Simulation summary

## HfNb3Ga2C2 (P3m1)
r2SCAN+rVV10 results
shear modulus: 115 GPa
Young's modulus: 285 GPa

## NdNiGa4 (Cmcm)
r2SCAN results
shear modulus: 52 GPa
Young's modulus: 131 GPa

## orthorhombic NdPd3Si2 (Imma)
r2SCAN results
shear modulus: 57 GPa
Young's modulus: 152 GPa

## tetragonal WOF4 (I4)
r2SCAN+rVV10 results
shear modulus: 18 GPa
Young's modulus: 43 GPa